Calculated properties

We ran HSE06 on r2SCAN+rVV10 geometries on a free-standing ZrO2 slab (parent phase: tetragonal P42/nmc, orientation: (110), cation layers: 8) (indexing cell 3.6 Å × 3.6 Å × 5.2 Å, H2O uptake of 2 per 26 Å² per side) (remark: not checked against measurements; sensitive to the arrangement of H; the k-mesh can miss a band edge) and found that its electron affinity (from the bulk band edge, mean of both faces) is 1.10 eV.
We ran HSE06 on r2SCAN+rVV10 geometries on a free-standing (111) film of 3 cation layers cut from polar orthorhombic (Pca21) HfO2 (polar axis c, in-plane lattice relaxed, with areas as cut, bare) (remark: not checked against measurements; the k-mesh can miss a band edge) and found that its electron affinity (from the bulk band edge, polarization's positive face) is 1.21 eV and its electron affinity (from the bulk band edge, polarization's negative face) is 2.68 eV.